DFT results

compound & symmetry & system & method & remark & result \\
\hline
Fe$_{5}$Co$_{2}$PdNi$_{2}$ & P4/mmm & - & GGA-PBE & - & net magnetization 1.89 Bohr magnetons per atom \\
ZrSiC$_{2}$ & P3m1 & P = 9 GPa & GGA-PBEsol & - & (V − V$_{0}$)/V$_{0}$ -4.802 % \\
IrNiGeSi & Pmc2$_{1}$ & - & r²SCAN & doubtful: it includes the strain energy of another functional's geometry & enthalpy of formation -0.42 eV per atom \\
Ti$_{3}$W$_{2}$Al$_{11}$ & P4mm & - & EAM (force field) & - & cell volume per atom 16.9 Å³/atom \\
ScAuSi & P-6m2 & (0001) plane strained biaxially by -1.5% & WC & doubtful: the average over energy may be far from the value at the Fermi level itself, and can even change the other way & DOS near E$_{F}$ (about ±0.2 eV) 0.350 states/eV per atom \\
HfZrO$_{4}$ & P2$_{1}$ & - & GGA-PBE & - & calculated direct band gap 3.776 eV \\
ScVSiGe & Pmc2$_{1}$ & (100) plane strained biaxially by -1.6% & PET-MAD-S 1.6 (machine-learned potential) & - & strain energy E$_{s}$ 5.839 meV atom⁻¹; average of the two in-plane principal stresses (tension taken as positive) -3.749 GPa \\
LiAgGa$_{2}$Si$_{2}$ & P-3m1 & P = 3 GPa & GGA-PBE & - & DOS near E$_{F}$ (about ±0.2 eV) 0.210 states/eV per atom \\
NbSnS$_{4}$ & P2/m & -2.25% uniaxial strain parallel to [010] & optB88-vdW & - & DOS near E$_{F}$ (about ±0.2 eV) 0.408 states/eV per atom \\
BeNd$_{3}$CrS$_{7}$ & P6$_{3}$ & - & GGA-PBE & - & unit cell dimension a 9.889 Å; lattice parameter c 6.072 Å \\
W$_{2}$VS$_{4}$Se$_{2}$ & - & sheet & GGA-PBE & doubtful & work function 5.33 eV \\
FeCo$_{3}$ & Cmmm & +1.5% uniaxial strain parallel to [001] & GGA-PBE & - & DOS near E$_{F}$ (about ±0.2 eV) 1.007 states/eV per atom; average Fermi velocity 3.081 10⁵ m/s; degree of spin polarisation around E$_{F}$ -68.04 %; maximum local spin moment 2.510 Bohr magnetons \\